Co2Cu3 (R-3m), -1.5% biaxial strain in the (0001) plane; LDA; density of states within about 0.2 eV of the Fermi energy 0.954 states/eV per atom; spin polarisation near the Fermi level -54.25 %; maximum local spin moment 1.367 Bohr magnetons
ScInAlN₃ (#156), +0.75% uniaxial strain along [11-20]; GGA-PBEsol; average volume per atom 10.7 Å3/atom
IrCo2PtSi4 (Pm); MACE-MPA-0 (machine-learned potential); Voigt–Reuss–Hill shear modulus 86.63 GPa; VRH-averaged elastic modulus E 225.4 GPa
GeBi2Sb2Te7 (P-3m1); LDA; E_f -0.15 eV per atom